Calculations on Ga5AlP2Sb4 in C2 with DFT (PBEsol) yield a cell volume per atom of 25 Å³/atom.
Calculations on MnPd6In in Cmmm with DFT (PBEsol) yield a cell volume per atom of 15 Å³/atom.
Calculations on Mn5Co6Al in Cmmm with DFT (PBEsol) yield a cell volume per atom of 11 Å³/atom.
Calculations on HfZrTaSe6 in P3m1 with r2SCAN+D3(BJ) yield a cell volume per atom of 24 Å³/atom.